{"formula": "monoclinic Bi2 O4 Zn1", "sg": "No. 12", "case": "Ge at the Bi position, 1-in-8 replacement", "xc": "MACE-MPA-0 (machine-learned potential)", "substitutional energy [eV]": 0.13}
{"formula": "orthorhombic Ge3 Mo1 Pd2", "sg": "No. 26", "case": "neutral Mo on the Pd site (5-fold site), simulation box of 24 atoms", "xc": "r2SCAN+SOC", "mean density of states in a window of roughly ±0.4 eV centred on EF [states/eV per atom]": 0.395}